WCo5Pt6 (space group Cmmm) | r2SCAN | field gradient's asymmetry (W) 0.01
Y6AuC3 (space group P21/m), 197Au Mössbauer spectrum | r2SCAN | quadrupole splitting (Au) -4.36 mm/s | field gradient Vzz (Au) -38.6 ×10²¹ V/m² | field gradient's asymmetry (Au) 0.64